Computed values

Crystal	Symmetry	System	Theory	Remark	Result	observed
Al3In2As5	I-4m2	pressure: 2 GPa	PBEsol	-	lowest optical phonon at the zone centre (negative if imaginary) 45.28 cm⁻¹	-
CsRbSe	P4/nmm	-	HSE06	-	formation energy -1.07 eV per atom	-
Pt3Rh	Pm-3m	-	HSE06	-	calculated band gap 0.00 eV	-
Ti2ZrSSe5	P3m1	-	r2SCAN+D3(BJ)	-	density 5.017 g/cm³; mean distance to the nearest neighbour 2.568 Å; lattice constant a 3.605 Å; lattice constant c 18.05 Å; mean distance from the Ti site to its 6 nearest neighbours 2.538 Å	-
AgNa2Au	I-4m2	-	BEEF-vdW	-	density of states within about 0.4 eV of the Fermi level 0.289 states/eV per atom	-
K2LaAgI6	P-3m1	-	HSE06	-	electron effective mass 0.68 electron masses	-
Ag2CdPt	P-6m2	-	LDA	-	volume 16.2 Å³ per atom	-
AsPO2F6	P-1	pressure: 8 GPa	HSE06+D3(BJ)	without LO-TO splitting	highest zone-center phonon 1242 cm⁻¹	-
Cd2SeS	P-4m2	1/1 SL	PET-OMat-S (machine-learned potential)	-	mean lattice thermal conductivity at 300 K 11.20 W/(m K); lattice thermal conductivity across the c axis at 300 K 11.28 W/(m K); lattice thermal conductivity along the c axis at 300 K 11.02 W/(m K); mean lattice thermal conductivity at 300 K with a single isotope of each element 11.56 W/(m K)	-
GaRhHf2	P4/mmm	-	PET-OMAD-S (machine-learned potential)	-	elastic constant C11 161.1 GPa; elastic constant C12 161.9 GPa; elastic constant C13 115.6 GPa; elastic constant C33 182.1 GPa; elastic constant C44 37.44 GPa	-
CsLuS2O8	P-3m1	-	LDA	-	volume 16.8 Å³ per atom	-
Heusler Fe2MnSi	-	[110], [001] shear strain component = +1.2%	HSE06	doubtful: the cells may be in different spin or electronic states, so their differences needn't come from the stated change; without LO-TO splitting	highest zone-center phonon 450 cm⁻¹	-
Zn5S3SeTe	R3m	-	r2SCANh+SOC	-	calculated band gap 1.01 eV	-
Al5InP4As2	P3m1	in the InAl5P4Sb2 lattice	r2SCAN	without LO-TO splitting	highest zone-center phonon 430 cm⁻¹	-
V2O5	Pmmn	in the Ta2O5 lattice	TASK	-	calculated band gap 1.36 eV	unstrained V2O5 (Pmmn): band gap = 2.2 eV (indirect)
NbTaC	Fmmm	-	HISS+SOC	-	calculated band gap 0.00 eV	-
NaCl-type CdSe	-	(110) plane strained biaxially by -1.2%	HSE06	doubtful	calculated smallest direct gap 1.756 eV	unstrained CdSe (P63mc): band gap = 1.7 eV (300 K)
AlRu3Sc2	Cmmm	-	PBEsol	-	lowest optical phonon at the zone centre (negative if imaginary) 107.4 cm⁻¹; electron-phonon coupling constant λ 0.443; electrons' mean free path at 300 K 6.590 nm	-
Ga6InP7	R3m	(0001) plane strained biaxially by -2%	PBEsol	-	energy relative to the unstrained cell 9.882 meV/atom; mean in-plane stress, positive in tension -3.916 GPa	-
TaNbMoSi6	P2	-	AM05	-	formation energy -0.64 eV per atom	-
B5N4As	I-4	in the B5N4P lattice	HSE06	-	calculated band gap 4.22 eV	-
Ti2HfS3	P-62c	-	HSE06	-	volume 15.4 Å³ per atom	-
YLaRb2Te4	P2/m	-	PBEsol	-	formation energy -1.42 eV per atom	-
In7P2As5	R3m	-	r2SCAN	doubtful: the gap is so narrow that the bands may be inverted	hole mass (harmonic mean over directions) 0.062 m_e	-